Computed values

crystal, space group, system, functional, remark, result, experimental value
monoclinic Cu2ZnSiO4, C2/m, -, r2SCAN, -, atomic volume 10.4 Å³ per atom, -
NaNiTl2F6, I4/mmm, on the lattice of NaPdTl2F6, HSE06, -, maximum site-projected spin moment 0.880 Bohr magnetons, -
Cs2InBiI6, R3, -, HSE06, -, calculated band-gap energy 1.31 eV, -
monoclinic GePtS3Se, Pm, -, rev-vdW-DF2, -, conduction-band effective mass 0.76 m0, -
FeCo2Rh, Pmm2, -, LDA, not the ground state, net magnetic moment μ 1.26 μB per atom, -
cubic Co, Fm-3m, -3% uniaxial strain along [001], HISS, -, net magnetic moment μ 1.76 μB per atom, "unstrained Co (fcc, Fm-3m): saturation moment per atom = 1.7 μB (bulk phase value)"
TaW2Al5, P4/mmm, -, r2SCAN, -, ρ 9.190 g cm⁻³; mean NN distance 2.753 angstrom; cell length a 3.893 angstrom; unit-cell edge length c 8.148 angstrom; mean distance d_avg of the 12 nearest atoms from the Ta site 2.812 angstrom, -
orthorhombic HgPb2ZnSeTe3, Pmm2, -, PET-OMat-S (machine-learned potential), -, atomic volume 38.6 Å³ per atom, -